DFT results

vdW-DF3-opt2 predicts that AgBr3 (No. 166) has an energy of formation of -0.13 eV/atom.